Simulation summary

Compound  Symmetry  Theory  Remark  Excess enthalpy over a mechanical mixture of C2/m Ga2Se3 and C2/m Ga2Te3 [meV atom⁻¹]
Ga4Te5Se  No. 8  DFT-r2SCAN  doubtful: it includes the strain energy of another functional's geometry  14.99